DFT results

Ni2Fe2CoPd2 (space group Pm, #6) by TM → electronic density of states near the Fermi level (within about 0.4 eV) 0.992 states/eV per atom, near-EF spin polarization -65.25 %, largest atomic spin magnetic moment 2.801 Bohr magnetons